DFT results

We ran HSE06 on Ca₂PdZn₂ (space group Immm, #71) and found that its density of states N(E) averaged over approximately E_F ± 0.2 eV is 0.460 states/eV per atom. We ran r²SCAN on WAu₃ (space group Pmmn, #59) (+1.5% strain along [010], no Poisson relaxation) and found that its density of states N(E) averaged over approximately E_F ± 0.2 eV is 1.040 states/eV per atom, its energy difference ΔE with respect to the unstrained lattice is 2.563 meV/atom and its uniaxial stress (tension positive) is 3.173 GPa. We ran r²SCAN on Sr2CdBi2 (space group Cmc21) (remark: without LO-TO splitting) and found that its top zone-centre optical mode is 144 1/cm. When FeAgO₄ (space group I4̄, #82) ((100) plane strained biaxially by +1.6%) is calculated with r²SCAN+rVV10, the magnetization M is 0.18 μB per atom. When HfPdNi₂Si₄ (space group Pm, #6) (uniaxially strained by +1.2% along [001]) is calculated with PBEsol, the calculated band-gap energy is 0.00 eV. We ran HSE06 on Ag₃AuZn₂O₈ (space group P1̄, #2) (lattice fixed to that of Ag₃AuCd₂O₈) and found that its mean nearest-neighbour (NN) spacing is 2.028 angstrom and its mean distance between the zinc site and the 8 closest atoms is 2.463 angstrom. We ran HSE06 on SrLaVO₄ (space group Cmmm, #65) (remark: doubtful: it includes the strain energy of another functional's geometry) and found that its relative energy vs. I4mm ordering is -4.253 meV/atom. We ran r²SCAN+SOC on Sc₂RhCu (space group Fm3̄m, #225) and found that its atomic volume is 16.8 A^3/atom. When ZnMoO3 (space group R3c) is calculated with PBEsol, the theoretical density is 6.556 g cm⁻³, the mean nearest-neighbour (NN) spacing is 1.964 angstrom, the length of lattice vector a is 5.280 angstrom, the unit cell dimension c is 13.18 angstrom and the mean distance between the molybdenum site and the 3 closest atoms is 1.999 angstrom. We ran rev-vdW-DF2 on C₂₄H₂₀ClNO₂Se₂ (space group P1̄, #2) (remark: doubtful: it includes the strain energy of another functional's geometry) and found that its formation enthalpy is -0.04 eV/atom. We ran r²SCAN on Ir₅Pt (space group Cmmm, #65) and found that its calculated band-gap energy is 0.00 eV. We ran HSE06 on Ag2Ga2Se3S (space group Fmm2) (on the lattice of In2Ga2Se3S) (remark: doubtful: the cells may differ in a second way, such as a distortion that only some of them made, so their differences needn't come from the stated change) and found that its calculated band-gap energy is 1.23 eV. We ran vdW-DF-C09 on Ba₂RhPdSn₄ (space group Amm2, #38) ((100) plane strained biaxially by +1.5%) (remark: doubtful: the k-mesh, or the interpolation on it, may be too coarse) and found that its density of states N(E) averaged over approximately E_F ± 0.2 eV is 0.470 states/eV per atom. We ran PET-OMAD-S (machine-learned potential) on Mg₃RuPd₂Sn₃ (space group P6̄2m, #189) and found that its Voigt–Reuss–Hill shear modulus is 42.05 GPa, its aggregate Young's modulus Y (VRH) is 110.7 GPa, its elastic stiffness c11 is 166.8 GPa, its elastic stiffness c12 is 93.34 GPa, its elastic stiffness c13 is 69.86 GPa and its elastic stiffness c33 is 124.3 GPa. When ordered NiSi₀.₂₅Ge₀.₇₅ (space group Pm, #6) ((010) plane strained biaxially by +3%) is calculated with PBEsol, the atomic volume is 13.0 A^3/atom. We ran PBEsol on HgPb₂SnS₄ (space group Cmmm, #65) and found that its density of states N(E) averaged over approximately E_F ± 0.2 eV is 0.192 states/eV per atom. When O (space group P41212) (at 4 GPa) is calculated with SCAN+rVV10, the magnetization M is 1.00 μB per atom. When ordered PbHf₀.₅Ti₀.₅O₃ (space group Fm3̄m, #225) is calculated with r²SCAN+rVV10, the orientationally averaged effective hole mass (harmonic average) is 0.463 m₀. We ran PBEsol on RhNiCu₂Al₄ (space group Amm2, #38) and found that its atomic volume is 12.7 A^3/atom. When TaHf₂Cr₄Mo (space group Pmmm, #47) (lattice fixed to that of TaNb₂Cr₄Mo) is calculated with r²SCAN, the mean nearest-neighbour (NN) spacing is 2.625 angstrom and the mean distance between the hafnium site and the 8 closest atoms is 2.656 angstrom. We ran PBEsol on Hf₂Co₃Ni₄ (space group C2/m, #12) ((010) plane strained biaxially by -1.6%) and found that its calculated band-gap energy is 0.00 eV. When ordered Sr₀.₅Ca₁.₅RhAgN (space group Fmmm, #69) is calculated with HSE12s, the density of states N(E) averaged over approximately E_F ± 0.2 eV is 0.352 states/eV per atom, the Voigt–Reuss–Hill shear modulus is 39.89 GPa, the aggregate Young's modulus Y (VRH) is 101.6 GPa, the Voigt-Reuss-Hill Poisson ratio ν_VRH is 0.273, the polycrystalline longitudinal sound velocity is 4.858 km s⁻¹ and the shear sound speed (polycrystalline) is 2.713 km s⁻¹. When CrNi₂In (space group Pm3̄m, #221) is calculated with PBEsol, the density of states N(E) averaged over approximately E_F ± 0.4 eV is 0.943 states/eV per atom, the DOS spin polarization near E_F is 27.85 % and the maximum local spin moment is 2.335 μB. When LuScH2Br4 (space group P-6m2) is calculated with HSE06+D3, the calculated band-gap energy is 3.87 eV.